First-principles data

Within DD-PBE0 on HSE06 geometries, a C–C defect pair (C$_{O}$–C$_{O}$) in beta-gallium(III) oxide (C2/m) (charge +1, spin 1/2, on the O site with 3 Ga at a mean 1.91 Å and the O site with 3 Ga at a mean 1.91 Å, about Ci symmetry, nucleus: O with 4 Ga at 1.87 to 2.05 Å, 2.8 Å from the atom with the most spin, mean of 2 alike) is found to have an isotropic hyperfine interaction with the oxygen-17 nucleus of 0.33 MHz, a ¹⁷O anisotropic hfi parameter (A∥ − a)/2 of -5.29 MHz, a ¹⁷O quadrupole coupling constant of -1.76 MHz and a N↑ − N↓ in the atom's Voronoi cell of 0.029 electrons. Within HSE, Au on Al's site in alpha-Al2O3 (R-3c) (charge +1, spin 1/2, about C1 symmetry, nucleus: O with 3 Al at 1.87 to 2.02 Å and 1 Au at 1.98 Å, 1.98 Å from the atom with the most spin) is found to have an isotropic hyperfine interaction with the oxygen-17 nucleus of -12.2 MHz, a ¹⁷O anisotropic hfi parameter (A∥ − a)/2 of -5.69 MHz, a ¹⁷O quadrupole coupling constant of -7.75 MHz, an electric field gradient asymmetry parameter of 0.41, a N↑ − N↓ in the atom's Voronoi cell of 0.027 electrons and a s contribution to the site's PAW-sphere spin magnetisation of 0.002 electrons. Zr on Hf's site next to interstitial O in monoclinic HfO2 (P21/c) (charge +1, spin 1/2, about C1 symmetry, nucleus: O with 2 Hf at 2.06 to 2.13 Å, 1 Zr at 2.10 Å and 1 O at 2.20 Å, 2.2 Å from the atom with the most spin) was studied in HSE (remark: this charge is never the stable one), where its isotropic hyperfine interaction with the oxygen-17 nucleus equals -33.5 MHz, its ¹⁷O anisotropic hfi parameter (A∥ − a)/2 equals -32.9 MHz, its ¹⁷O quadrupole coupling constant equals -2.07 MHz, its electric field gradient asymmetry parameter equals 0.52, its N↑ − N↓ in the atom's Voronoi cell equals 0.193 electrons and its s contribution to the site's PAW-sphere spin magnetisation equals 0.005 electrons. Within DD-PBE0 on HSE06 geometries, a Nb–Cl defect pair (Nb$_{Zr}$–Cl$_{O}$) in monoclinic zirconium dioxide (charge +1, spin 1/2, on the O site with 3 Zr at a mean 2.09 Å, about C1 symmetry, nucleus: O with 1 Nb at 2.12 Å and 3 Zr at 2.18 to 2.43 Å, 2.12 Å from the atom with the most spin) is found to have an isotropic hyperfine interaction with the oxygen-17 nucleus of 0.69 MHz, a ¹⁷O anisotropic hfi parameter (A∥ − a)/2 of -2.84 MHz, a ¹⁷O quadrupole coupling constant of 1.84 MHz and a N↑ − N↓ in the atom's Voronoi cell of 0.019 electrons. Within DD-PBE0 on HSE06 geometries, N on O's site next to interstitial Na in alpha-quartz SiO2 (P3221) (charge +1, spin 1/2, about C1 symmetry, nucleus: O with 2 Si at 1.61 Å, 2.67 Å from the atom with the most spin) is found to have an isotropic hyperfine interaction with the oxygen-17 nucleus of -11.6 MHz, a ¹⁷O anisotropic hfi parameter (A∥ − a)/2 of -3.70 MHz, a ¹⁷O quadrupole coupling constant of -5.41 MHz and a N↑ − N↓ in the atom's Voronoi cell of 0.019 electrons. Pt on Sn's site in rutile SnO2 (P42/mnm) (charge +1, spin 1/2, about D2h symmetry, nucleus: O with 1 Pt at 1.94 Å and 2 Sn at 2.16 Å, 1.94 Å from the atom with the most spin, mean of 2 alike) was studied in PBEsol on HSE06 geometries, where its isotropic hyperfine interaction with the oxygen-17 nucleus equals -7.74 MHz, its ¹⁷O anisotropic hfi parameter (A∥ − a)/2 equals -26.9 MHz, its ¹⁷O quadrupole coupling constant equals -5.82 MHz and its N↑ − N↓ in the atom's Voronoi cell equals 0.176 electrons. Within DD-PBE0 on HSE06 geometries, a N–La defect pair (N$_{O}$–La$_{Zr}$) in zircon-type ZrSiO$_{4}$ (charge +1, spin 1/2, about C1 symmetry, nucleus: O with 1 N at 1.37 Å, 1 Si at 1.75 Å and 1 Zr at 2.28 Å, 1.37 Å from the atom with the most spin) (remark: a lower, rearranged state exists) is found to have an isotropic hyperfine interaction with the oxygen-17 nucleus of -17.9 MHz, a ¹⁷O anisotropic hfi parameter (A∥ − a)/2 of -26.8 MHz, a ¹⁷O quadrupole coupling constant of -12.2 MHz and a N↑ − N↓ in the atom's Voronoi cell of 0.144 electrons. Substitutional Cu on the Y site in C-type yttria (charge +1, spin 1/2, on the Y site with 6 O at a mean 2.28 Å, about C1 symmetry, nucleus: O with 1 Cu at 1.90 Å and 3 Y at 2.29 to 2.41 Å, 3.09 Å from the atom with the most spin) was studied in DD-PBE0 on HSE06 geometries, where its isotropic hyperfine interaction with the oxygen-17 nucleus equals -2.36 MHz, its ¹⁷O anisotropic hfi parameter (A∥ − a)/2 equals -3.27 MHz, its ¹⁷O quadrupole coupling constant equals -7.03 MHz and its N↑ − N↓ in the atom's Voronoi cell equals 0.018 electrons. Within r2SCAN on HSE06 geometries, Y on Hf's site next to interstitial H in HfZrO4 (Pc) (polar orthorhombic phase, Hf and Zr in alternate (001) planes, charge -1, spin 1/2, about C1 symmetry, nucleus: O with 1 H at 1.02 Å, 1 Hf at 2.11 Å, 1 Zr at 2.24 Å and 1 Y at 2.38 Å, 3.44 Å from the atom with the most spin) (remark: this charge is never the stable one; in a test radical the isotropic part was over 25% off the all-electron value) is found to have an isotropic hyperfine interaction with the oxygen-17 nucleus of -90.7 MHz and a ¹⁷O anisotropic hfi parameter (A∥ − a)/2 of -11.3 MHz. Within PBEsol on HSE06 geometries, a N–Ag defect pair (N$_{O}$–Ag$_{Zn}$) in zinc oxide (ZnO) (charge 0, spin 1, about C1 symmetry, nucleus: O with 3 Zn at 1.94 to 1.95 Å and 1 Ag at 2.23 Å, 3.46 Å from the atom with the most spin) (remark: the ground state is unsure) is found to have an isotropic hyperfine interaction with the oxygen-17 nucleus of -6.84 MHz, a ¹⁷O anisotropic hfi parameter (A∥ − a)/2 of -5.14 MHz, a ¹⁷O quadrupole coupling constant of 0.86 MHz and a N↑ − N↓ in the atom's Voronoi cell of 0.083 electrons. Within r2SCAN on HSE06 geometries, a Si–B defect pair (Si$_{Hf}$–B$_{Si}$) in hafnium silicate (HfSiO$_{4}$) (I4$_{1}$/amd) (charge 0, spin 1/2, about C1 symmetry, nucleus: O with 1 Si at 1.59 Å and 1 Hf at 2.00 Å, 2.12 Å from the atom with the most spin) (remark: a lower, rearranged state exists; in a test radical the isotropic part was over 25% off the all-electron value) is found to have an isotropic hyperfine interaction with the oxygen-17 nucleus of -88.4 MHz and a ¹⁷O anisotropic hfi parameter (A∥ − a)/2 of -43.7 MHz. Within DD-PBE0 on HSE06 geometries, substitutional Cr on the Ti site in antiferrodistortive STO (charge 0, spin 1, about C1 symmetry, nucleus: O with 1 Cr at 1.80 Å, 1 Ti at 2.14 Å and 4 Sr at 2.71 to 2.80 Å, 1.8 Å from the atom with the most spin) (remark: some of the distortion may be the host's own) is found to have an isotropic hyperfine interaction with the oxygen-17 nucleus of 2.33 MHz, a ¹⁷O anisotropic hfi parameter (A∥ − a)/2 of -7.02 MHz, a ¹⁷O quadrupole coupling constant of 3.30 MHz and a N↑ − N↓ in the atom's Voronoi cell of -0.007 electrons.